Calculated properties

Compound, Symmetry, Case, Functional, CBM effective mass [m₀]
Ag2Bi2ZrO4Se2, I4/mmm, "+1.5% biaxial strain in the (001) plane, other dimensions held", DFT (PBEsol), 0.20